AlIn2N3 [Cmc2_1] by HSE06@PBE → calculated bandgap 1.44 eV